Q: What does DD-r2SCANH with spin-orbit coupling give for Cs2NiCl6 (Fm-3m)?
A: The excess of the least direct gap over the band gap by DD-r2SCANH is 0.04 eV.

Q: What does DD-r2SCANH with spin-orbit coupling give for RbAu$_3$S$_2$ (P$\bar{3}$m1, #164)?
A: The excess of the least direct gap over the band gap by DD-r2SCANH is 0.22 eV.

Q: What does DD-r2SCANH with spin-orbit coupling give for orthorhombic perovskite SrHfO$_3$ (Pnma, #62)?
A: The excess of the least direct gap over the band gap by DD-r2SCANH is 0.00 eV.

Task: estimate the DD-r2SCANH result for Si3O4(OH)4 (C2).
Answer: excess of the least direct gap over the band gap by DD-r2SCANH 0.00 eV

Q: What does DD-r2SCANH with spin-orbit coupling give for ordered inverse spinel Zn$_2$TiO$_4$?
A: The excess of the least direct gap over the band gap by DD-r2SCANH is 0.00 eV.

Q: What does DD-r2SCANH give for P21/c clinopyroxene LiScSi$_2$O$_6$?
A: The excess of the least direct gap over the band gap by DD-r2SCANH is 0.15 eV.

Task: estimate the DD-r2SCANH with spin-orbit coupling result for KCuO (I4/mmm, #139).
Answer: excess of the least direct gap over the band gap by DD-r2SCANH 0.08 eV

Task: estimate the DD-r2SCANH with spin-orbit coupling result for ZnIn2Br4 (P42/mcm).
Answer: excess of the least direct gap over the band gap by DD-r2SCANH 0.38 eV

Task: estimate the DD-r2SCANH result for kalsilite (KAlSiO$_4$) (P6$_3$, #173).
Answer: excess of the least direct gap over the band gap by DD-r2SCANH 0.09 eV

Q: What does DD-r2SCANH with spin-orbit coupling give for HgPdS$_2$ (P2$_1$/c, #14)?
A: The excess of the least direct gap over the band gap by DD-r2SCANH is 0.36 eV.

Task: estimate the DD-r2SCANH with spin-orbit coupling result for PbSn$_3$O$_8$ (Cmmm, #65).
Answer: excess of the least direct gap over the band gap by DD-r2SCANH 0.00 eV

Task: estimate the DD-r2SCANH with spin-orbit coupling result for LiAuF$_4$ (P4/mcc, #124).
Answer: excess of the least direct gap over the band gap by DD-r2SCANH 0.00 eV